According to HSE06+D3(BJ), orthorhombic VAl₃O₄Cl₄ (space group Fmm2) (remark: without LO-TO splitting) has a highest phonon wavenumber at q = 0 (without LO–TO splitting) of 793 cm-1. At the GGA-PBEsol level, InCl (space group Cmcm) (-0.75% biaxial strain in the (001) plane) (remark: without LO-TO splitting) shows a highest phonon wavenumber at q = 0 (without LO–TO splitting) of 133 cm-1. At the r²SCAN level, orthorhombic CrTi₂ (space group Cmcm) (remark: without LO-TO splitting) shows a highest phonon wavenumber at q = 0 (without LO–TO splitting) of 282 cm-1. According to GGA-PBEsol, tetragonal AgRhCa₂N (space group P4/mmm) (remark: without LO-TO splitting) has a highest phonon wavenumber at q = 0 (without LO–TO splitting) of 801 cm-1. According to r²SCAN, tetragonal MgIn₂S₄ (magnesium indium sulfide) (space group P-42m) (remark: without LO-TO splitting) has a highest phonon wavenumber at q = 0 (without LO–TO splitting) of 344 cm-1. According to SevenNet-l3i5 (machine-learned potential), stannite Cu2CdSnSe4 (space group I-42m) (remark: without LO-TO splitting) has a highest phonon wavenumber at q = 0 (without LO–TO splitting) of 213 cm-1. At the r²SCAN level, In3AsSb2 (space group P3m1) (on the lattice of In3PSb2) (remark: without LO-TO splitting) shows a highest phonon wavenumber at q = 0 (without LO–TO splitting) of 213 cm-1. According to GGA-PBEsol, tetragonal AuNaK₂O (space group P4/mmm) (remark: without LO-TO splitting) has a highest phonon wavenumber at q = 0 (without LO–TO splitting) of 403 cm-1.